[r²SCAN+U] Rb₂V₃O₈ in P4bm (remark: the magnetic order is undecided): largest atomic moment = 0.66 μB, magnetisation = 0.05 T, lead of parallel spins over the best other order = 0.0 meV per magnetic atom
[HSE06] CaY₂Te₄ in P2/m: computed band gap = 1.23 eV
[PBEsol] ε-Cu₃Sn in Pmmn: mean surface energy of the equilibrium shape = 1.112 J/m², share of the equilibrium shape on its main form of face = 26 %, flatness of the equilibrium shape = 1.03, elongation of the equilibrium shape = 1.1, sphericity of the equilibrium shape = 0.94, formation energy of a 5 nm particle = 0.111 eV per atom
[r2SCAN] Pd₅Cu₂Au₅ in C2/m: net moment = 0.00 μB per atom
[r2SCAN] (102)-oriented LiZn₂GaS₄ surface in I4̄2m: ionization potential = 6.21 eV
[r2SCAN] Y2NiIr3 in R-3m, (10-11) surface, no spin: surface energy = 2.05 J/m²
[r2SCAN] (101)-oriented Ti₅NbC₄ surface in C2/m: surface energy = 2.17 J/m²
[r²SCAN+U] (101̄)-oriented NiTeO₄ surface in P2₁/c: adsorption energy of H on an anion = -1.21 eV
[r²SCAN+rVV10] Rb3GaSe3 in C2/m: net moment = 0.00 μB per atom
[r2SCAN] BiZrO₄ in P1̄: bulk modulus = 125 GPa
[r²SCAN+rVV10] Rb₃Au₃Sb₂ in R3̄m: net moment = 0.00 μB per atom
[r²SCAN+U] Ni₃TeO₆ in R3: density = 6.36 g/cm³
[r2SCAN] ZrTiZnN in Cmcm: net moment = 0.00 μB per atom
[TASK] Sr₃Ga₂O₆ in I4/mmm: computed band gap = 2.68 eV
[r2SCAN] Zr₃Al₃C₅ in P6₃/mmc, interstitial F (Fᵢ): volume that one added F atom takes up = 7.8 Å³, change of the cell's net moment with one F atom added = 0.00 μB
[r2SCAN] Pt2Te in P63/mmc, interstitial N (remark: sensitive to the k-mesh): binding energy of one added N atom = -2.74 eV